First-principles data

When the complex formed by a substitutional oxygen impurity at the nitrogen site and a substitutional lithium impurity at the gallium site in wurtzite gallium nitride (charge 0, spin 1/2, about Cs symmetry, nucleus: Li with 2 N at 1.94 Å and 1 O at 2.01 Å, part of the defect, 2.43 Å from the atom with the most spin) is calculated with DD-PBE0 on HSE06 geometries, the ⁷Li isotropic hyperfine coupling constant is -6.74 MHz, the anisotropic ⁷Li hyperfine constant b (A∥ = a + 2b) is 2.40 MHz, the ⁷Li quadrupolar coupling constant CQ is -0.34 MHz and the spin-up minus spin-down electron count in the atom's Voronoi cell is 0.021 electrons.
When the complex formed by lithium at an interstitial site and a silicon vacancy in c-silicon (charge +1, spin 1, about C3v symmetry, nucleus: Li with 3 Si at 2.48 to 2.49 Å, part of the defect, 2.48 Å from the atom with the most spin) is calculated with r²SCAN on HSE06 geometries, the ⁷Li isotropic hyperfine coupling constant is 12.5 MHz, the anisotropic ⁷Li hyperfine constant b (A∥ = a + 2b) is -2.54 MHz, the ⁷Li quadrupolar coupling constant CQ is -0.12 MHz and the spin-up minus spin-down electron count in the atom's Voronoi cell is 0.288 electrons.
When the complex formed by hydrogen at an interstitial site and a substitutional lithium impurity at the aluminum site in 2H-aluminum nitride (charge +1, spin 1, about Cs symmetry, nucleus: Li with 4 N at 1.90 to 2.16 Å, 1 H at 1.91 Å and 3 Al at 2.50 to 2.54 Å, part of the defect, 2.03 Å from the atom with the most spin) is calculated with DD-PBE0 on HSE06 geometries (remark: the ground state is unsure), the ⁷Li isotropic hyperfine coupling constant is 12.0 MHz, the anisotropic ⁷Li hyperfine constant b (A∥ = a + 2b) is 2.43 MHz, the ⁷Li quadrupolar coupling constant CQ is 0.28 MHz and the spin-up minus spin-down electron count in the atom's Voronoi cell is 0.085 electrons.
When B on Si's site next to interstitial Li in α-quartz SiO2 (P3221) (charge +1, spin 1/2, about C1 symmetry, nucleus: Li with 4 O at 1.90 to 2.07 Å, part of the defect, 1.9 Å from the atom with the most spin) is calculated with r²SCAN on HSE06 geometries, the ⁷Li isotropic hyperfine coupling constant is -3.77 MHz, the anisotropic ⁷Li hyperfine constant b (A∥ = a + 2b) is 3.04 MHz, the ⁷Li quadrupolar coupling constant CQ is 0.15 MHz and the spin-up minus spin-down electron count in the atom's Voronoi cell is -0.001 electrons.